Calculations on TiNbSn2As2 (P4mm) with LAK yield a density of states within about 0.2 eV of the Fermi level of 0.281 states/eV per atom.

With HSE06 hybrid DFT, we obtain for WInO4 (P-3m1, No. 164) (-3% biaxial strain in the (10-10) plane) a calculated smallest direct gap of 4.747 eV, an energy relative to the unstrained cell of 6.667 meV/atom and a mean in-plane stress, positive in tension of -1.717 GPa.